DFT results

DFT-r2SCAN gives K3Ca2SbO6 (C2/m) a computed bandgap of 3.48 eV.